formula & space group & system & functional & remark & result \\
\hline
rubidium mercury fluoride (RbHgF$_3$) & Pm$\bar{3}$m & ε$_{biax}$ = +3% in the (001) plane & GW (G0W0@LDA) & - & computed smallest direct gap 4.561 eV \\
tantalum sulfide (TaS$_2$) & - & two-dimensional crystal, in-plane strain: -1.5%, biaxial & DFT (PBE) & without LO-TO splitting & top optical phonon 390 cm-1 \\
A-Gd$_2$O$_3$ & - & under uniaxial strain of -2% in the [11$\bar{2}$0] direction & DFT (PBEsol) & - & net moment 2.80 μB/atom \\
HfZr2Ti3N6 & C2/m & -1% biaxial strain in the (001) plane & PET-OMat-S (machine-learned potential) & - & energy relative to the unstrained cell 3.383 meV/atom; mean in-plane stress, positive in tension -5.014 GPa \\